How well do first-principles methods describe thiospinel CuRh2S4?

Resistivity at 300 K. Calculations give 206.6 μΩ cm with r²SCAN. In the lab it is 1585 μΩ cm (spinel, 298 K) and 5000 μΩ cm (spinel, 300 K).

Density. Calculations give 5.748 g/cm³ with GGA-PBEsol, 5.67 g/cm³ with r²SCAN+rVV10, 5.6 g/cm³ with r²SCAN and 5.447 g/cm³ with GGA-PBE. In the lab it is 5.48 g/cm³ (cuprorhodisite).

Superconducting temperature. Calculations give 3.7 K with anisotropic Eliashberg theory in PBEsol, 3.6 K with r²SCAN, by McMillan's formula, 3.1 K with isotropic Eliashberg theory in r²SCAN, 3.2 K with anisotropic Eliashberg theory in r²SCAN, 3.1 K with r²SCAN, 3.3 K with isotropic Eliashberg theory in PBEsol and 3.7 K with r²SCAN, by Allen and Dynes formula. In the lab it is 5 K (spinel, approximate).